DFT results

At the r2SCAN level, an O atom (bonded to 1 In, 1 Ga and 1 Zn; 3.79 Å from the defect) at an O vacancy holding one H (charge -1; as H on metal; the missing O was bonded to 2 In, 1 Ga and 1 Zn; nearest metals In at 1.5 Å, In at 1.8 Å, In at 2.6 Å, In at 2.8 Å and Ga at 3.4 Å) in amorphous In-Ga-Zn-O (In:Ga:Zn = 2:3:1) (remark: such values missed their lab check; a learned potential made the glass; metals trap two of the electrons, and in HSE06 such forms are almost never as stable as charge +1) shows a quadrupole coupling C_Q of ¹⁷O of -4.77 MHz and a field-gradient asymmetry η of 0.22.
At the r2SCAN+rVV10 in VASP level, HBr on NH₂/NH-covered amorphous Si₃N₄ (4.3 and 4.3 per nm², respectively) (coverage 0.86 per nm², intact) (remark: not checked against measurements; one small patch, and a learned potential made the glass; the surface is metastable, as it has a lower form; at best metastable, as a reacted form is lower in r2SCAN+rVV10) shows an adsorption energy (negative if bound) of -0.34 eV.
According to rev-vdW-DF2, an adlayer of CoCp on Co(0001) (0.85 nm² cell) (remark: not checked against measurements) has a mean formation energy per adsorbate (1.2 per nm², against Co(s), CH4(g) and H2(g)) of 5.17 eV, a mean formation energy per adsorbate (3.5 per nm², against Co(s), CH4(g) and H2(g)) of 5.25 eV and a mean formation energy per adsorbate (4.7 per nm², against Co(s), CH4(g) and H2(g)) of 5.71 eV.
According to HISS, interstitial O in amorphous In-Ga-Zn-O with an In:Ga:Zn atomic ratio of 3:1:1 (at a site where it rests at charge 0 as a peroxide ion, with O bonded to In at 2.19 Å, In at 2.25 Å, and O bonded to Zn at 2.05 Å, In at 2.23 Å, Fermi level at the conduction band minimum, against ½O2) (remark: a learned potential made the glass; not checked against measurements, and a related check on crystals missed; one site in one model; includes a lasting rearrangement of the glass) has a formation energy (charge -2) of -1.34 eV.
At the HSE06 ΔSCF on r2SCAN geometries level, P on In's site in zinc-blende InP (F-43m) (charge 0, atom: P with 3 In at 2.52 Å, 2.3 Å from the defect) (remark: such values missed their lab check, which had only other elements; one k-point can split like atoms by about 0.3 eV) shows a core-level P 2p binding-energy shift (relative to the perfect crystal) of -0.62 eV.
According to r2SCAN ΔSCF on r2SCAN+rVV10 geometries, a C atom (bonded to H and 2 C; one of 3 alike) of intact adsorbed pyridine on dehydrated amorphous SiO₂ surface exposing strained silicon atoms and bearing 1.4 free OH groups per square nanometer (coverage 0.69 per nm²) (remark: not checked against measurements; one small patch, and a learned potential made the glass; the surface is metastable, as it has a lower form) has an initial-state part of the C 1s shift (relative to C bonded to H and 2 C in gaseous pyridine, 1.39 and 1.39 Å from its heavy neighbours) of 2.01 eV.
According to optB88-vdW//r2SCAN+rVV10, the reaction [C2H2N3]H* + Hf(NMe2)4 → [C2H2N3]Hf(NMe2)3* + HNMe2 (Hf(NMe2)4 = tetrakis(dimethylamido)hafnium) at a full inhibitor layer of 1,2,4-triazole (bound by triazole → C2H3N3*; 3.8 per nm²), less one molecule per cell, on bare Ru(0001) (1.57 nm² cell) (remark: not checked against measurements; the top may be a constrained point on the way into the layer) has a transition-state energy (relative to the separated reactants) of -0.89 eV.
At the ωB97M-V//ωB97X-D3(BJ) level, the gas-phase protolysis MoCl4 + HN(CH3)2 → Mo(N(CH3)2)Cl3 + HCl shows a Eckart tunneling factor at the highest transition state (100 °C) of 1, a Eckart tunneling factor at the highest transition state (200 °C) of 1, a Eckart tunneling factor at the highest transition state (300 °C) of 1 and a Eckart tunneling factor at the highest transition state (400 °C) of 1.
According to r2SCAN + Boltzmann transport with electron-phonon scattering, tetragonal PdO (P42/mmc) (remark: this method missed its lab check; it has a gap, or nearly one, in some functional, so may be no metal) has a phonon-limited resistivity at 295 K (along a) of 25.7 μΩ cm, a phonon-limited resistivity at 295 K (along c) of 50.8 μΩ cm, a phonon-limited resistivity at 295 K (from the conductivity's mean over directions) of 30.8 μΩ cm and an electron mean free path at 295 K, as ρλ over the phonon-limited resistivity of 21.0 nm.
At the DLPNO-CCSD(T)/CBS//B3LYP-D4 plus ωB97M-V/SMD solvation with no outer waters level, the aqueous-phase displacement of H₂O from the [AuCl(H₂O)₃]²⁺ ion by Cl⁻ to form [AuCl₂(H₂O)₂]⁺ (remark: the same calculation in ωB97M-V/SMD missed its lab check; the method's mean absolute error on like measurements is 9.5 log units) shows a log10 of the binding constant at 25 °C of 27.7.
According to r2SCAN+rVV10//rev-vdW-DF2, Ir(211) with adsorbed CH₃OH (remark: the same calculation in rev-vdW-DF2 missed its lab check on binding energies) has a harmonic free energy of adsorption at 10 Pa (200 °C) of 0.08 eV, a harmonic free energy of adsorption at 10 Pa (300 °C) of 0.31 eV and a harmonic free energy of adsorption at 10 Pa (400 °C) of 0.54 eV.
At the r2SCAN+rVV10 level, the etch step (*C)3Si(OH) + HBr(g) → (*C)3SiBr + H2O(g) (HBr replacing OH) on OH/4H-SiC(0001) (1 OH per surface Si site) (0.98 nm² cell) (remark: on the hexagonally stacked one of this polytype's two terraces; the saddle covers only a later part of the step; the saddle may be that of another motion; charges from the smooth valence density) shows a Bader charge of the reacting Si atom at the transition state of 2.65 e, a Bader charge of the reacting O atom at the transition state of -1.32 e, a Bader charge of the reacting Br atom at the transition state of -0.69 e and a Bader charge of the reacting H atom at the transition state of 0.65 e.
According to r2SCAN, a Zn atom (bonded to 4 O; 3.82 Å from the defect) at an O vacancy (charge +2; the missing O was bonded to 1 In and 3 Zn; nearest metals In at 2.1 Å, Zn at 2.3 Å, Zn at 2.7 Å, Zn at 3.1 Å and Zn at 3.2 Å) in In-Zn-O in the amorphous phase (In:Zn at. ratio 1:3) (remark: not checked against measurements; a learned potential made the glass; without the cell's charged background, about 0.2 eV higher per unit of positive charge; with the core hole its sign may differ) has an initial-state Zn 1s binding-energy shift (relative to its element's mean in the defect-free film) of 0.27 eV and an initial-state Zn 1s binding-energy shift (relative to the same atom without the defect) of -0.08 eV.
According to optB88-vdW//rev-vdW-DF2, the adsorbate cyclo[CCHCHCHCHCH] on a TiN(100) slab with N and Ti both in the terminating layer (remark: the same calculation in rev-vdW-DF2 missed its lab check) has a formation energy (against CH4(g) and H2(g)) of 6.39 eV.
At the scalar-relativistic PBE0 level, an isolated pair of neutral Ti and Ge atoms (lowest electronic state found, relative to the separate atoms) (remark: not checked against measurements) shows an interaction energy (0.25 Å apart) of 7666.1 eV, an interaction energy (0.3 Å apart) of 4970.9 eV, an interaction energy (0.35 Å apart) of 3410.6 eV, an interaction energy (0.4 Å apart) of 2437.8 eV, an interaction energy (0.45 Å apart) of 1710.9 eV and an interaction energy (0.5 Å apart) of 1214.0 eV.
At the ωB97M-V/SMD//B3LYP-D4 with no outer waters level, aqueous [Si(C3H2O4)(OH)3]⁻ (trigonal bipyramidal, singlet, ligand bound by 2 carboxyl O; ligand, in any protonation state: malonate) shows an intrinsic atomic orbital charge on Si of 1.88 e, an intrinsic atomic orbital charge on the malonate ligand of -1.29 e, a mean intrinsic atomic orbital charge per hydroxide ligand of -0.53 e and an intrinsic atomic orbital charge on the most positive H of 0.408 e.
According to PBEsol on HSE06 geometries, an O vacancy (charge 0; 1.6 Å into the amorphous SiO2 from the SiO2/HfO2 interface nearest the channel's upper face; nearest its centre are Si at 1.4 Å, Si at 1.4 Å and O at 2.1 Å) in a stack of HfO2/SiO2 on Si(110) (remark: atoms' shifts narrowly missed their lab check; one small model of the interface) has an initial-state Si 2p binding-energy shift caused by the defect (one atom 1.4 Å from the defect's centre, the lower in value of 2 sorts there) of -0.16 eV, an initial-state Si 2p binding-energy shift caused by the defect (one atom 1.4 Å from the defect's centre, the higher in value of 2 sorts there) of -0.10 eV, an initial-state O 1s binding-energy shift caused by the defect (one atom 2.1 Å from the defect's centre) of 0.07 eV, an initial-state O 1s binding-energy shift caused by the defect (one atom 2.4 Å from the defect's centre) of 0.07 eV, an initial-state O 1s binding-energy shift caused by the defect (one atom 2.5 Å from the defect's centre) of -0.05 eV and an initial-state O 1s binding-energy shift caused by the defect (mean over 2 atoms 2.6 Å from the defect's centre) of -0.03 eV.
According to HSE06 on r2SCAN geometries, an O atom (bonded to 2 Ga and 1 Zn at 1.85 to 2.04 Å) in amorphous In-Ga-Zn-O (In:Ga:Zn = 1:2:1) (defect-free, quenched sample 4) (remark: such values missed their lab check; a learned potential made the glass) has a quadrupole coupling C_Q of ¹⁷O of 4.67 MHz.
At the r2SCAN+rVV10 level, AlMe3 adsorbed on bare Nb(110) (coverage 0.81 per nm², intact) (remark: at best metastable, as a reacted form is lower in r2SCAN+rVV10) shows a shortest bond from adsorbate Al to surface Nb of 2.75 Å, a shortest bond from adsorbate C to surface Nb of 2.41 Å, a shortest bond from adsorbate H to surface Nb of 2.12 Å, a largest change in Al-C bond length on adsorption of 0.267 Å and a largest change in C-H bond length on adsorption of 0.105 Å.
At the scalar-relativistic PBE0 level, an isolated system of one neutral boron atom and one neutral germanium atom (lowest electronic state found, relative to the separate atoms) (remark: not checked against measurements) shows an interaction energy (0.8 Å apart) of 70.60 eV, an interaction energy (0.9 Å apart) of 45.07 eV, an interaction energy (1 Å apart) of 29.04 eV, an interaction energy (1.1 Å apart) of 18.50 eV, an interaction energy (1.2 Å apart) of 11.11 eV and an interaction energy (1.3 Å apart) of 5.930 eV.
At the PBEsol level, diffusion of the Ir self-interstitial in bulk IrAl (remark: the same calculation in r2SCAN missed its lab check) shows a migration barrier of 0.61 eV.
According to r2SCAN+rVV10, a substrate-free Hf₀.₅Zr₀.₅O₂ film with a thickness of 8 cation layers, cut parallel to the (011) plane of the polar Pca21 crystal (polar axis c, Hf and Zr in alternate planes, with 3 NH3 taken up on each face per 37 Å² cell) (remark: not checked against measurements; some molecules are loosely bound and turn easily; sensitive to the arrangement of H; the k-mesh can miss a band edge) has an electron affinity (from the bulk band edge, polarization's positive face) of 0.25 eV and an electron affinity (from the bulk band edge, polarization's negative face) of 1.18 eV.
According to PBEsol, wurtzite GaN containing 25 at.% lutetium relative to total cations (stress-free, one quasi-random Ga36Lu12N48 cell, uniform polarization reversal through the layered hexagonal structure) (remark: not checked against measurements) has a switching barrier of 275.9 meV per formula unit, an energy of the reversed state relative to the start, with the dopants left in place of 5.6 meV per formula unit and a spontaneous polarization (half the charge switched along c) of 117.3 μC/cm².
At the r2SCAN-D4/SMD//B3LYP-D4 level, the aqueous cleavage of the Si-H bond of SiH(SiH3)2-H (a cluster model of silicon) by two HF (3 further explicit waters, etchant at 1 mol/L, its parts already together, associative path) (remark: this method missed its lab check; the change with temperature is unreliable) shows a log10 of the Eyring rate per bond in s⁻¹ (80 °C, 1 mol/L of preassociated etchant) of -1.0.